Simulation summary

r²SCAN+D3(BJ) gives C8H4Cl2O2 (C2/c, no. 15) an average distance from the Cl site to its first coordination shell of 1.713 Å. r2SCAN predicts that Cl6Ge2Pb (C2/m, no. 12) has an average distance from the Cl site to its first coordination shell of 2.346 Å. PBEsol gives AgBaCl6 (C2/m, no. 12) an average distance from the Cl site to its first coordination shell of 2.445 Å. r²SCAN+D3(BJ) gives C6H4ClNO (P21, no. 4) an average distance from the Cl site to its first coordination shell of 1.732 Å. r²SCAN+rVV10 gives WInOCl4 (C2/m) an average distance from the Cl site to its first coordination shell of 2.363 Å. r2SCAN predicts that Cl4Cs2F2Ti (C2/m, no. 12) has an average distance from the Cl site to its first coordination shell of 2.374 Å. HSE06+D3 predicts that C6Cl6 (P21/c) has an average distance from the Cl site to its first coordination shell of 1.697 Å. rVV10 gives Cl12OsS2 (C2/m, no. 12) an average distance from the Cl site to its first coordination shell of 2.222 Å. r²SCAN+D3(BJ) gives CCl4 (C2/c, no. 15) an average distance from the Cl site to its first coordination shell of 1.772 Å. r²SCAN+rVV10 gives Cl3N3W2 (Pm, no. 6) an average distance from the Cl site to its first coordination shell of 2.958 Å. r²SCAN+D3(BJ) predicts that Cl3OSb (C2/m, no. 12) has an average distance from the Cl site to its first coordination shell of 2.842 Å. HSE06+D3 predicts that C14Cl8S2 (P21/c, no. 14) has an average distance from the Cl site to its first coordination shell of 1.700 Å. rVV10 gives C10H4Cl2N4S4 (P21/c, no. 14) an average distance from the Cl site to its first coordination shell of 1.727 Å. rVV10 gives C20H12Cl2N4O4 (Cc, no. 9) an average distance from the Cl site to its first coordination shell of 1.747 Å.